DFT results

crystal, case, theory, remark, reactive adsorption energy from the gas (negative if exothermic) [eV]
"HCl/Si(100)-p(2×2), clean surface with buckled dimers", "coverage 0.85 per nm², reacted: split into Cl (on Si) and H (on Si), 1 Cl-H bond opened", ωB97M-V//r2SCAN+rVV10, the same calculation in r2SCAN+rVV10 missed its lab check; other products may be lower, -3.02
Zr(NEtMe)4 adsorbed on α-quartz SiO2(0001) with 9.7 geminal silanols per nm², "coverage 0.70 per nm², reacted: ZrC12H33N4 (with H from the surface, on O), 1 C-H bond opened and 1 N-H bond formed", RPBE-D3//r2SCAN+rVV10, the same calculation in r2SCAN+rVV10 missed its lab check; other products may be lower, -1.83